Calculated properties

compound  symmetry  case  method  remark  result
RbScO2  P63/mmc  -  DFT-r2SCAN  doubtful: it includes the strain energy of another functional's geometry  ΔH_f -2.94 eV atom⁻¹
MgAl5 (010) surface  C2/m, no. 12  8.8 Å thick film  PBE+D3  -  calculated VBM–CBM gap 0.00 eV